Computed values

r²SCAN gives the dilute limit of F doping in Al4ZrC4 [No. 164] a heat of solution of fluorine on the carbon sublattice of -4.31 eV, a C-site substitutional solution enthalpy of F at solute saturation of 0.72 eV and a relaxation volume of F on the C site of 2.7 Å³.